DFT results

According to VASP (PBEsol), 4H-SiC, doped with 10^17 cm⁻³ Mg, grown at 1700 °C with anion share 1 (remark: in holes, at the solubility limit) has a log10 doping limit (cm⁻³) of 15.49.